Computed values

crystal & space group & system & method & result \\
\hline
CSi$_{5}$ & I-4m2 & with the lattice vectors of Ge$_{5}$C & r2SCAN meta-GGA & density of states within about 0.2 eV of the Fermi level 0.020 states/eV per atom \\
Au$_{2}$Pt & P-3m1 & - & r²SCAN+rVV10+SOC & density of states within about 0.2 eV of the Fermi level 0.405 states/eV per atom; mean Fermi velocity 7.973 10⁵ m/s \\
Au5Sn & R32 & - & HSE12 & density of states within about 0.2 eV of the Fermi level 0.202 states/eV per atom \\
Cl$_{5}$ORb$_{2}$W & I4mm & ε_[001] = +0.75%, uniaxial & DFT (PBEsol) & density of states within about 0.2 eV of the Fermi level 0.410 states/eV per atom; energy relative to the unstrained cell 0.052 meV/atom; uniaxial stress, positive in tension 0.113 GPa \\